Simulation summary

InP (No. 216), intrinsic Frank partial, b = 1/3⟨111⟩, line direction ⟨110⟩, stacking fault on (111), lowest-energy core structure found, dislocation dipole array with core separation 18 Å by dielectric-dependent r2SCAN hybrid on r2SCAN geometries (remark: not checked against measurements; a split core, whose energy depends on the cell) → average line energy of the In- and P-terminated dislocation cores, sum of core, elastic strain and fault terms 0.808 eV/Å
Nb (No. 229), 1/2⟨111⟩ mixed dislocation with a character angle of 71°, 1/2⟨111⟩(110) slip system, dislocation line along ⟨111⟩, dipole array with a core–core distance of 23 Å by RPBE on PBEsol geometries (remark: not checked against measurements) → total dislocation energy per unit length, core plus elastic 0.592 eV/Å
InN (P63mc), Frank–Shockley partial, Burgers vector 1/6⟨2-203⟩, line along ⟨11-20⟩, fault plane (0001), lowest core structure found, dipole array with cores 15 Å apart by LAK on r2SCAN geometries (remark: not checked against measurements; the cell has little or no gap, so it may not be converged) → average line energy of the In- and N-terminated dislocation cores, sum of core, elastic strain and fault terms 1.395 eV/Å
Si (Fd-3m), 90° Shockley partial, Burgers vector 1/6⟨112⟩, line along ⟨110⟩, glide plane (111), core structure: glide set, with the double-period reconstruction, dipole array with cores 19 Å apart by HSE06 on r2SCAN geometries (remark: not checked against measurements) → E_core + Eel + ESF per unit length of dislocation 0.541 eV/Å
SiC (No. 186), basal Shockley partial with an angle of 30° between its Burgers vector and line direction, 4H polytype, Burgers vector 1/3⟨1-100⟩, line along ⟨11-20⟩, glide plane (0001), core structure: shuffle set, without the glide set's core column, dipole array with cores 17 Å apart by dielectric-dependent r2SCAN hybrid on r2SCAN geometries (remark: not checked against measurements; the cell has little or no gap, so it may not be converged) → average line energy of the C- and Si-terminated dislocation cores, sum of core, elastic strain and fault terms 1.956 eV/Å
Zr (No. 194), ⟨a⟩-type edge dislocation on the prismatic plane, 1/3⟨11-20⟩ dislocation on (1-100), line parallel to [0001], dipole separation 25 Å under periodic boundary conditions by r2SCAN on PBEsol geometries (remark: not checked against measurements) → total dislocation energy per unit length, core plus elastic 0.756 eV/Å
C (No. 227), 90° Shockley partial dislocation, Burgers vector 1/6⟨112⟩, line along ⟨110⟩, glide plane (111), core structure: glide set, with the single-period reconstruction, dipole array with cores 12 Å apart by HSE06 on r2SCAN geometries (remark: not checked against measurements) → E_core + Eel + ESF per unit length of dislocation 2.258 eV/Å
GaP (No. 216), interstitial-type Frank partial dislocation, b = 1/3⟨111⟩, line direction ⟨110⟩, stacking fault on (111), lowest-energy core structure found, dislocation dipole array with core separation 19 Å by dielectric-dependent r2SCAN hybrid on r2SCAN geometries (remark: not checked against measurements; the cell has little or no gap, so it may not be converged; a split core, whose energy depends on the cell) → average line energy of the Ga- and P-terminated dislocation cores, sum of core, elastic strain and fault terms 1.130 eV/Å
CdTe (No. 216), full screw dislocation, Burgers vector 1/2⟨110⟩, line along ⟨110⟩, core structure: shuffle set, in the middle of a six-membered ring, dipole array with cores 23 Å apart by dielectric-dependent r2SCAN hybrid on r2SCAN geometries (remark: not checked against measurements) → total dislocation energy per unit length, core plus elastic 0.369 eV/Å
Fe (Im-3m), 1/2⟨111⟩ screw dislocation, Burgers vector 1/2⟨111⟩, line along ⟨111⟩, dipole array with cores 22 Å apart by r2SCAN on RPBE geometries (remark: not checked against measurements) → total dislocation energy per unit length, core plus elastic 0.421 eV/Å
ZnS (F-43m), Lomer edge dislocation, Burgers vector 1/2⟨110⟩, line along ⟨110⟩, glide plane (001), lowest core structure found, dipole array with cores 19 Å apart by HSE06 on r2SCAN geometries (remark: not checked against measurements; the crystal between the cell's cores is strongly sheared) → dislocation line energy (core + elastic), average of the S and Zn cores 1.150 eV/Å
ZnTe (F-43m), perfect 60° dislocation, Burgers vector 1/2⟨110⟩, line along ⟨110⟩, glide plane (111), lowest core structure found, dipole array with cores 20 Å apart by r²SCAN (remark: not checked against measurements; a split core, whose energy depends on the cell) → dislocation line energy (core + elastic), average of the Te and Zn cores 0.705 eV/Å
AlN (No. 186), edge-type threading dislocation, slip vector 1/3⟨11-20⟩, slip plane (1-100), line sense [0001], minimum-energy core found, supercell with a ±b pair spaced 16 Å apart by dielectric-dependent r2SCAN hybrid on r2SCAN geometries (remark: not checked against measurements) → E_core + Eel per unit length, mean of two different cores 2.788 eV/Å
ZnO (No. 186), Frank–Shockley partial dislocation, b = 1/6⟨2-203⟩, line direction ⟨11-20⟩, stacking fault on (0001), lowest-energy core structure found, dislocation dipole array with core separation 13 Å by HSE06 on r2SCAN geometries (remark: not checked against measurements) → average line energy of the O- and Zn-terminated dislocation cores, sum of core, elastic strain and fault terms 1.226 eV/Å
BP (F-43m), Frank partial of vacancy type, Burgers vector 1/3⟨111⟩, line along ⟨110⟩, fault plane (111), core structure: 5/7 ring, with every atom fourfold, dipole array with cores 13 Å apart by dielectric-dependent r2SCAN hybrid on r2SCAN geometries (remark: not checked against measurements; the cell has little or no gap, so it may not be converged; an electronic state is unsure) → average line energy of the B- and P-terminated dislocation cores, sum of core, elastic strain and fault terms 2.351 eV/Å
Mo (No. 229), 1/2⟨111⟩ dislocation of screw character, slip vector 1/2⟨111⟩, line sense along ⟨111⟩, arrayed dipoles with a core-to-core spacing of 24 Å by RPBE on PBEsol geometries (remark: not checked against measurements) → total dislocation energy per unit length, core plus elastic 1.146 eV/Å